Relaxed structures from a DFT study of S on O's site next to S on O's site in Ga2O3 (C2/m)

They can include metastable forms and reference structures, such as a clean host or a free molecule. Learned potentials proposed many of the starting structures, and made any amorphous part.

A periodic cell (Ga68O100S2), relaxed in r2SCAN:
170
Lattice="-3.3555 -4.5596 -11.2827 -1.3864 -12.1589 5.6413 -10.8701 6.0794 -5.6413" pbc="T T T"
Ga -13.538 1.517 -15.261
O -13.059 -4.558 -13.475
O -13.084 -1.513 -13.488
O -13.087 1.52 -13.488
Ga -10.203 -3.049 -12.965
Ga -10.2 -0.024 -12.931
O -9.175 -4.555 -12.696
O -9.189 -1.541 -12.671
Ga -13.415 -6.08 -12.322
Ga -13.432 -3.029 -12.339
Ga -13.455 0.009 -12.337
O -5.368 -4.558 -11.685
O -11.54 -3.026 -11.661
O -11.556 0.006 -11.652
O -11.53 -6.087 -11.644
O -7.421 -6.07 -11.037
O -7.424 -3.051 -11.043
O -13.576 -7.594 -10.915
O -13.583 -4.556 -10.927
O -13.596 -1.521 -10.925
Ga -5.519 -6.093 -10.269
Ga -5.516 -3.032 -10.274
Ga -11.728 -1.501 -10.253
Ga -11.689 -10.646 -10.213
Ga -11.717 -7.619 -10.227
Ga -11.743 -4.559 -10.249
Ga -11.706 1.521 -10.249
O -9.814 -7.649 -9.953
O -3.613 -6.092 -9.958
O -9.845 -4.562 -10.045
O -9.823 -1.474 -9.974
Ga -8.866 -6.094 -9.888
Ga -8.872 -3.027 -9.897
O -9.796 1.516 -9.903
Ga -8.771 -9.13 -9.593
Ga -8.785 0.007 -9.608
O -12.048 -12.168 -9.064
O -12.057 -9.132 -9.059
O -5.799 -7.632 -9.109
O -12.03 -6.084 -9.075
O -5.752 -4.561 -9.141
O -12.032 -3.032 -9.084
O -5.797 -1.491 -9.117
O -12.066 0.009 -9.08
O -12.05 3.04 -9.092
O -8.307 -12.188 -7.854
S -7.908 -6.138 -7.93
S -7.91 -2.994 -7.941
O -8.325 -9.215 -7.816
O -8.322 0.088 -7.836
Ga -5.452 -10.642 -7.298
Ga -11.585 -9.147 -7.293
Ga -5.483 -7.598 -7.291
Ga -11.564 -6.096 -7.304
Ga -5.517 -4.558 -7.3
Ga -11.567 -3.028 -7.311
Ga -5.471 -1.52 -7.303
Ga -11.584 0.021 -7.313
Ga -11.57 3.052 -7.325
O -4.445 -12.159 -7.028
O -10.591 -10.667 -6.998
O -4.468 -9.12 -7.005
O -10.582 -7.626 -7.007
O -4.494 -6.074 -6.996
O -10.58 -4.561 -7.018
O -4.486 -3.045 -7.004
O -10.582 -1.498 -7.02
O -10.581 1.535 -7.026
O -10.565 4.563 -7.047
Ga -8.645 -13.707 -6.732
Ga -8.678 -10.712 -6.668
Ga -2.574 -3.043 -6.697
Ga -8.669 1.581 -6.68
Ga -8.699 -7.758 -6.577
Ga -8.697 -1.37 -6.598
Ga -8.741 -4.565 -6.447
O -6.765 -13.682 -6.026
O -6.78 -10.665 -5.986
O -12.925 -9.129 -6.003
O -12.9 -6.089 -6.01
O -6.774 1.543 -5.992
O -6.749 -7.681 -5.894
O -6.742 -1.444 -5.917
O -6.727 -4.562 -5.835
O -8.836 -12.183 -5.274
O -2.726 -4.557 -5.286
O -2.706 -1.517 -5.308
O -8.842 0.034 -5.26
O -8.833 3.046 -5.282
O -8.849 -9.165 -5.236
O -8.845 -6.102 -5.193
O -8.846 -3.026 -5.203
Ga -6.919 -12.147 -4.609
Ga -13.082 -7.606 -4.612
Ga -6.916 0.015 -4.581
Ga -6.941 3.047 -4.592
Ga -6.919 -9.127 -4.546
Ga -6.927 -6.085 -4.512
Ga -6.927 -3.036 -4.529
O -4.998 -15.191 -4.317
O -5.008 -12.144 -4.286
O -11.174 -7.608 -4.27
O -11.159 -4.567 -4.272
O -11.162 -1.523 -4.264
O -5.018 0.019 -4.258
O -11.145 1.502 -4.285
O -5.016 -9.126 -4.223
O -5.024 -6.089 -4.206
O -5.026 -3.029 -4.222
Ga -4.048 -13.672 -3.975
Ga -4.029 -10.639 -3.964
Ga -4.033 -7.604 -3.955
Ga -4.044 -4.558 -3.971
Ga -4.034 -1.508 -4.011
Ga -10.176 -0.007 -3.955
Ga -10.175 3.027 -3.98
Ga -10.201 -9.129 -3.948
Ga -10.201 -6.094 -3.919
Ga -10.197 -3.043 -3.925
O -7.286 -10.643 -3.424
O -7.299 -7.608 -3.383
O -7.304 -4.555 -3.362
O -7.317 -1.503 -3.418
O -7.315 1.526 -3.446
O -3.523 -1.525 -2.26
O -3.522 1.522 -2.266
O -3.578 -13.686 -2.209
O -3.544 -10.644 -2.203
O -9.694 -9.084 -2.196
O -3.552 -7.599 -2.186
O -9.7 -6.075 -2.172
O -3.565 -4.567 -2.198
O -9.703 -3.042 -2.175
Ga -6.824 -10.641 -1.651
Ga -6.838 -1.512 -1.662
Ga -6.817 -7.601 -1.621
Ga -6.816 -4.551 -1.605
O -5.835 -12.162 -1.375
O -5.822 -9.124 -1.361
O -11.947 -4.558 -1.404
O -5.823 -3.019 -1.361
O -5.827 -6.078 -1.336
Ga -3.924 -12.165 -1.061
Ga -3.898 -3.033 -1.086
Ga -3.875 -0.003 -1.135
Ga -3.911 -9.122 -1.049
Ga -10.055 -7.583 -1.02
Ga -3.923 -6.077 -1.031
Ga -10.053 -4.561 -1.019
O -2.022 -9.117 -0.36
O -2.034 -6.077 -0.353
O -2.026 -3.041 -0.381
O -8.161 -7.595 -0.333
O -8.174 -4.569 -0.333
O -4.076 -10.637 0.335
O -4.085 -7.602 0.366
O -10.217 -6.082 0.372
O -4.087 -4.553 0.376
Ga -2.197 -10.643 1.031
Ga -2.187 -4.578 1.038
Ga -2.202 -7.603 1.051
O -6.421 -9.112 1.372
O -6.424 -6.082 1.393
Ga -5.412 -10.623 1.625
Ga -5.427 -7.597 1.66
O -2.545 -12.161 2.181
O -2.541 -9.126 2.193
O -2.551 -6.09 2.209
Ga -2.069 -12.155 3.95
Ga -2.075 -9.122 3.964
